tetragonal Ga₄Ir₃NiLa₂ (P-4m2, no. 115) by r²SCAN → ratio of absorption cross-section to particle volume for a small sphere suspended in water at wavelengths of 400 to 700 nm 15 μm²/μm³, ratio of absorption cross-section to particle volume for a small sphere suspended in water at wavelengths of 700 to 1350 nm 5.8 μm²/μm³
Sc2Hf3TaN6 (C2/m) by r²SCAN → ratio of absorption cross-section to particle volume for a small sphere suspended in water at wavelengths of 400 to 700 nm 62 μm²/μm³, ratio of absorption cross-section to particle volume for a small sphere suspended in water at wavelengths of 700 to 1350 nm 1.5 μm²/μm³
monoclinic Pd₆Sr₂GeSb (C2/m, no. 12) by r²SCAN → enthalpy of formation -0.65 eV per atom
Ca2Pd3Ag (P63/mmc) by r²SCAN → interband part of Im ε(ω) at a photon energy of 0.5 eV 47, interband part of Im ε(ω) at a photon energy of 0.75 eV 50, interband part of Im ε(ω) at a photon energy of 1 eV 34, interband part of Im ε(ω) at a photon energy of 1.25 eV 24, interband part of Im ε(ω) at a photon energy of 1.5 eV 20, interband part of Im ε(ω) at a photon energy of 2 eV 14
rhombohedral Au₁₇Ba₂ (R-3m, no. 166) by r²SCAN → V/N 20.4 A^3/atom
orthorhombic Bi₃Fe₂La₇ (Cmmm, no. 65) by r2SCAN+rVV10 → DOS at E_F 0.50 per eV per atom
CaInCr2O8 (I-4m2) by r2SCAN+U → ⟨q_Bader⟩(Ca) 1.63 e, ⟨q_Bader⟩(In) 2.04 e, ⟨q_Bader⟩(Cr) 2.16 e, ⟨q_Bader⟩(O) -1.00 e
cubic ReRa₂LiO₆ (Fm-3m, no. 225) by HSE06 → theoretical band gap 3.32 eV